Computed values

PBE0-1/3 gives C8H6Te2 (P21/c) (at 2 GPa) a computed E_g^dir of 3.522 eV.
GGA-PBEsol predicts that MgNiGa5 (#123) (remark: without LO-TO splitting) has a highest-frequency Γ mode without LO–TO splitting of 248 1/cm.
r²SCAN predicts that RbAg2TlSe2 (P-3m1) (P-3m1 order with 62% unlike pairs) has a ΔH_f of -0.56 eV atom⁻¹.
GGA-PBEsol gives Al3Y3AgCuCd (#174) a density of states within about 0.2 eV of the Fermi energy of 0.509 states/eV per atom.
GGA-PBEsol gives Re8Ge (I4/mmm) a bulk modulus B_0 of 314 GPa.
r²SCAN predicts that CsTlMnCl4Br2 (#119) has a largest atomic spin magnetic moment of 3.124 Bohr magnetons.
SevenNet-0 (machine-learned potential) predicts that BaLuO6I (#149) has a ΔH_f of -2.03 eV atom⁻¹.
GGA-PBEsol gives SrLa2SnO6 (#146) (R3 chemical order, 67% hetero-pairs) (remark: doubtful: a label or description may not fit the structure that was computed) a volume of 15.4 Å³ per atom.
rev-vdW-DF2 gives CO2-I (uniaxial strain ∥ [110]: +3%, transverse dimensions constant) a ΔE vs. the undeformed cell of -0.124 meV atom⁻¹ and an applied uniaxial stress (σ > 0 for tension) of 0.424 GPa.
HSE predicts that TiW2Al2 (#127) has a density of states within about 0.2 eV of the Fermi energy of 0.204 states/eV per atom, a G_Hill of 128.6 GPa, an aggregate Young's modulus Y (VRH) of 317.5 GPa, an elastic constant C11 of 345.6 GPa, an elastic constant C12 of 123.4 GPa and an elastic constant C13 of 126.2 GPa.
r²SCAN predicts that gamma TiAl (+1.5% [110] uniaxial strain) has an a-axis lattice constant of 2.830 Å, a lattice parameter c of 4.035 Å, a theoretical density of 3.847 g/cm^3, an avg. NN distance r_NN of 2.828 Å, a shortest Ti–neighbor distance in the first coordination shell of 2.828 Å and a longest Ti bond length in the first coordination shell of 2.855 Å. When TiAl (tetragonal P4/mmm) is measured, a = 2.826, c = 4.074 Å (phase in multiphase Dy-doped Ti-Al alloy, XRD Rietveld refinement). When unstrained TiAl (γ, tetragonal, P4/mmm) is measured, the density is 3.84 g/cm³.
MACE-MPA-0 (machine-learned potential) gives ZnGa2GeO6 (P4/mmm) a softest optical mode frequency at q = 0 (negative if unstable) of -244.3 1/cm.
r2SCAN+D3(BJ) predicts that C3H6N8 (#2) (under 1 GPa) has an a-axis lattice constant of 6.059 Å, a b of 6.906 Å, a lattice parameter c of 7.809 Å, a theoretical density of 1.884 g/cm^3, an avg. NN distance r_NN of 1.165 Å and a shortest C–neighbor distance in the first coordination shell of 1.305 Å.
PET-OMat-S (machine-learned potential) predicts that Eu2H3Cl (#164) (+1.6% biaxial strain parallel to (0001)) has a volume of 16.4 Å³ per atom.
DFT-LDA predicts that MoF3 (Pm-3m) has a largest atomic spin magnetic moment of 0.000 Bohr magnetons. When MoF3 (distorted ReO3 type, R-3c) is measured, the ordered moment is 3 μB (for Mo).
r²SCAN predicts that NaCaIrH6 (P42/mmc) has a computed bandgap energy of 3.58 eV.
PBEsol+DMFT gives VSn2SSe5 (#156) (in the TaSn2SSe5 lattice) a largest lasting magnetic moment of any d shell in the paramagnetic regime of 1.177 Bohr magnetons, a highest instantaneous on-site magnetic moment of the d electrons of 2.048 Bohr magnetons and a quasiparticle mass enhancement factor m*/m_b of 2.058.
GGA-PBEsol gives Li2GaMnSe4 (#10) (magnetic moments reversed on every other (010) plane) a volume of 18.4 Å³ per atom.
r²SCAN gives Sc5Cu4Al (#123) (+3% [100] uniaxial strain) a density of states within about 0.2 eV of the Fermi energy of 0.657 states/eV per atom, a ΔE vs. the undeformed cell of 3.801 meV atom⁻¹ and an applied uniaxial stress (σ > 0 for tension) of 2.244 GPa.
GGA-PBEsol gives TiNb3W3Al (#146) (+1.5% [11-20] uniaxial strain) a volume of 16.4 Å³ per atom.
LAK predicts that In2AlN3 (#156) (+1% [0001] uniaxial strain) has a computed E_g^dir of 0.856 eV.
r²SCAN gives V4InAlC2 (#187) (under 3 GPa) an a-axis lattice constant of 2.934 Å, a lattice parameter c of 13.26 Å, a theoretical density of 6.209 g/cm^3, an avg. NN distance r_NN of 2.208 Å, a shortest C–neighbor distance in the first coordination shell of 2.008 Å and a longest C bond length in the first coordination shell of 2.021 Å.
r²SCAN gives NbNi3 (Pmmn) (+1.5% shear strain between [010] and [100]) a density of states within about 0.2 eV of the Fermi energy of 0.619 states/eV per atom, a ΔE vs. the undeformed cell of 0.521 meV atom⁻¹ and a tangential stress of 0.891 GPa.
GGA-PBEsol predicts that Zr4CrN5 (R-3m) (+1.2% uniaxial strain along [0001]) (remark: doubtful) has a density of states within about 0.2 eV of the Fermi energy of 0.306 states/eV per atom, a largest atomic spin magnetic moment of 2.074 Bohr magnetons and a ΔE vs. the undeformed cell of 1.482 meV atom⁻¹.
GGA-PBEsol gives modified spinel Zn2SiO4 ((100) in-plane biaxial strain of -3.6%, no out-of-plane cell relaxation) a ΔE vs. the undeformed cell of 37.68 meV atom⁻¹ and a mean in-plane normal stress in the tension-positive convention of -17.92 GPa.
PBEsol+D3(BJ) gives ZnGa2SeTe3 (#5) (remark: doubtful) a directionally averaged hole effective mass (harmonic mean) of 0.229 m_e.
evGW0@r2SCAN predicts that tellurantimony (Sb2Te3) (strained +2.4% in shear between [11-20] and [1-100]) has a computed bandgap energy of 0.28 eV. In experiments on unstrained Sb2Te3 (R-3m), the band gap is 0.3 eV (300 K).
BLYP predicts that Ta5C6 (#65) (in the Ta5B6 lattice) has a density of states within about 0.4 eV of the Fermi energy of 0.348 states/eV per atom.
HSE12s predicts that RaMnSO6 (P312) (at 6 GPa) has a magnetization M of 0.33 μB/atom.
r2SCAN+rVV10 gives W3Sn (#223) a density of states within about 0.2 eV of the Fermi energy of 0.504 states/eV per atom.
r²SCAN predicts that Ti4InAs3 (P63/mmc) (+3% biaxial strain in the (11-20) plane) has an a-axis lattice constant of 3.655 Å, a lattice parameter c of 27.02 Å, a theoretical density of 5.808 g/cm^3, an avg. NN distance r_NN of 2.599 Å, a shortest In–neighbor distance in the first coordination shell of 3.027 Å and a longest In bond length in the first coordination shell of 3.064 Å.
HSEsol gives HgZnSeTe (#160) a computed E_g^dir of 0.532 eV.